Computed values

formula; space group; method; remark; net magnetic moment per formula unit [μB]; largest atomic moment [μB]
Pd; Fm-3m; RPBE//rev-vdW-DF2; only collinear orders in a small cell were searched; 0.33; 0.33
VCl4; P21/c; rev-vdW-DF2; "open d shells are described poorly without a U; only collinear orders in a small cell were searched"; 1; 0.95
W17O47; P2/m; r2SCAN+rVV10//rev-vdW-DF2; "open d shells are described poorly without a U; only collinear orders in a small cell were searched"; 1.85; 0.41
C14 TiZn2; P63/mmc, hexagonal; RPBE//rev-vdW-DF2; only collinear orders in a small cell were searched; 1.22; 1.08